With r²SCAN, we obtain for a Zn atom (bonded to 4 O; 3.29 Å from the defect) at an O vacancy holding one H (charge -1; as H on metal; the missing O was bonded to 1 In, 1 Ga and 1 Zn; nearest metals Ga at 1.8 Å, Zn at 2.1 Å, In at 2.6 Å, Zn at 2.7 Å and Zn at 3.3 Å) in non-crystalline InGaZnO4 (remark: such values missed their lab check; a learned potential made the glass; it may ionize in a larger cell; metals trap two of the electrons, and in HSE06 such forms are almost never as stable as charge +1; includes a lasting rearrangement of the glass) a quadrupole coupling C_Q of ⁶⁷Zn of 43.7 MHz and a field-gradient asymmetry η of 0.73.
Calculations on the etch step HBr(g) → Br (on 1 Ti) + H (on 1 O) (HBr splitting its H-Br bond, starting over Ti and O) on fluorinated anatase TiO2(001), with 4.7 terminal F per nm² (1.28 nm² surface cell) with HSE06-D3(BJ)//r²SCAN+rVV10 (remark: not checked against measurements; a higher saddle may lie on the way; the saddle covers only a later part of the step) yield an activation barrier (from the adsorbed state) of 0.38 eV, a transition-state energy (relative to the separated reactants) of 0.01 eV and an overall barrier (largest rise from any state to a later one) of 0.38 eV.
With r²SCAN, we obtain for the 12 non-hydroxyl O atoms (those within 4 Å of the defect) at interstitial H (charge -1; as a hydroxyl; nearest metals In at 2.5 Å, In at 2.6 Å, Zn at 2.6 Å, Zn at 2.8 Å and In at 2.9 Å) in amorphous indium gallium zinc oxide with an atomic ratio of In:Ga:Zn = 1:1:2 (remark: not checked against measurements; a learned potential made the glass; metals trap two of the electrons, and in HSE06 such forms are almost never as stable as charge +1; without the cell's charged background, about 0.2 eV higher per unit of positive charge) a mean initial-state O 1s binding-energy shift (relative to the same atoms without the defect) of -0.14 eV.
Calculations on Zr substituting for Ni in B2 nickel monoaluminide with r²SCAN (remark: not checked against measurements) yield a relaxation volume of 17.2 Å³, a slope of the formation energy with tensile biaxial strain in the (001) plane of -136 meV/% and a slope of the formation energy with tensile strain under uniaxial stress along [100] of -42 meV/%.
With r²SCAN, we obtain for a free-standing 0.76 nm thick (110) film of Cu (Fm-3m) (6 atomic layers, 300 K, current along [001]) (remark: not checked against measurements) a ballistic conductance per width of 10.3 G₀/nm, a ballistic conductance per cross-sectional area of 1.05 ×10¹⁵ S/m², a ratio to the bulk's ballistic conductance per area of 0.949 and a ratio to the bulk's conductivity (at the same constant relaxation time) of 0.774.
Calculations on the junction of face-centered cubic silver (111) and hexagonal close-packed ruthenium (0001) (written bottom/top, 12:13 surface unit cells matched, mismatch strain up to 1.6%, each crystal twisted by 16° from the previous one (close-packed rows)) with GGA-PBEsol (remark: the same calculation in r2SCAN missed its lab check; an idealized interface) yield a work of adhesion (between the lower Ag and the upper Ru) of 2.69 J/m².
Calculations on the conversion of adsorbed MoO2(NH2) to adsorbed MoO(NH)(OH) on Mo/N-terminated β-Mo2N(001) with harmonic transition-state theory on r²SCAN+rVV10//rev-vdW-DF2 (remark: the same calculation in rev-vdW-DF2 missed its lab check on barriers) yield a log10 of the forward rate constant in s⁻¹ (200 °C) of -2.4, a log10 of the forward rate constant in s⁻¹ (300 °C) of 0.3, a log10 of the forward rate constant in s⁻¹ (400 °C) of 2.2 and a log10 of the backward rate constant in s⁻¹ (300 °C) of 5.7.
With r²SCAN on HSE06 geometries, we obtain for Al on Ge's site in rutile GeO2 (P42/mnm) (charge 0, spin 1/2, about Cs symmetry, nucleus: O with 3 Ge at 1.86 to 1.92 Å, 2.65 Å from the atom with the most spin, mean of 2 alike) a quadrupole coupling eQVzz/h of ¹⁷O of 7.26 MHz and a net spin on the atom (in its Voronoi cell) of 0.027 electrons.